With r²SCAN, we obtain for a Zn atom (bonded to 4 O; 3.94 Å from the defect) at an O vacancy holding one H (charge -1; as H on metal; the missing O was bonded to 1 Ga and 3 Zn; nearest metals Zn at 2.0 Å, Ga at 2.0 Å, In at 2.1 Å, Zn at 2.8 Å and Ga at 2.9 Å) in amorphous InGaZnO4 (cooled at 3 K/ps) (remark: such values missed their lab check; a learned potential made the glass; metals trap two of the electrons, and in HSE06 such forms are almost never as stable as charge +1) a C_Q(⁶⁷Zn) of 19.4 MHz and an electric field gradient asymmetry parameter of 0.48.